Simulation summary

r2SCAN predicts that monoclinic Li₃Sc(BO₃)₂ (P2₁/c, No. 14) has a gap slope with pressure of 33.7 meV/GPa, a calculated gap slope with log volume of -3.30 eV, a calculated least direct gap slope with log volume of -2.91 eV and a hydrostatic bulk modulus of 98.1 GPa.
r2SCAN+U predicts that trigonal NiFeIrO₆ (P3̄1c, No. 163) has a volume of 10 Å³ per atom.
r2SCAN gives CaIrInSn (Cmc21) a nearest neighbours (Ir–Sn) of 2.73 Å, a nearest neighbours (Ir–In) of 2.76 Å and a nearest neighbours (Ca–Ir) of 3.00 Å.
r2SCAN+rVV10 shifted to the HSE06 gap predicts that monoclinic Rb₂Li₂NpSe₄ (C2/m, No. 12) has a calculated onset above band gap of 0.14 eV, an onset of direct absorption at 10 per μm of 3.00 eV, a direct absorption at 589 nm of 0.00 per μm and an efficiency of an ideal solar cell 0.5 μm thick by direct absorption of 12.7 %.
r2SCAN predicts that Mn2CrSe4 (P1) has a volume of 23 Å³ per atom.
r2SCAN predicts that monoclinic Pd₆AuBi₃ (C2/m, No. 12) has a states at the Fermi level of 0.54 per eV per atom.
r2SCAN predicts that orthorhombic FeRhIrPt (Pmmm, No. 47) has a calculated band gap of 0.0 eV.
r2SCAN+rVV10 gives Ca2LaScSe4 (P2/m) a volume of 25 Å³ per atom.
r2SCAN predicts that orthorhombic Zr₆In₅Sn (Immm, No. 71) has a mean Bader basin volume (Zr) of 18.3 Å³, a mean Bader basin volume (In) of 25.3 Å³ and a mean Bader basin volume (Sn) of 27.6 Å³.
r2SCAN predicts that tetragonal HfNb₂Zn (P4/mmm, No. 123) has a reflectance (450 nm) of 57 %, a reflectance (550 nm) of 57 %, a reflectance (633 nm) of 60 % and a reflectance (650 nm) of 60 %.
HSE06 gives orthorhombic NaCe(CO₃)₂ (Pmc2₁, No. 26) a calculated band gap of 4.7 eV.
r2SCAN+rVV10 gives hexagonal CoNb₃Te₈ (P6̄m2, No. 187) a states at the Fermi level of 0.48 per eV per atom.